DFT results

freestanding (111)-oriented monoclinic ZrO₂ (P21/c) thin film with a thickness of 6 cation layers, bare, doped with 2 Gd for Zr and 1 O vacancy per 49 Å² cell, dopants in the outermost cation layer by r²SCAN on r²SCAN+rVV10 geometries (remark: not checked against measurements) => E_sol (from bixbyite Gd₂O₃, releasing m-ZrO₂) -0.305 eV per Gd, change in vacuum-level offset upon doping (face nearer the dopants minus far face) -0.28 eV